First-principles data

| crystal | space group | case | functional | E_vac − E_F [eV] |
|---|---|---|---|---|
| (101) Zr5Ga3 surface | I4/mcm | film thickness 7.2 Å | r²SCAN | 3.69 |